- near-interface O vacancy plus F at the 4H-SiC(0001)/Al2O3 interface, 0.8 Å deep in amorphous Al2O3 measured from interface 1, Al2O3 on the (0001) Si face of 4H-SiC: HSE06 hybrid DFT (remark: one site in one model; a lower structure may be missing; not checked against measurements) binding energy (positive if bound) relative to interstitial F 2.8 Å into the amorphous Al2O3 (Fermi level at the VBM of 4H-SiC) 2.62 eV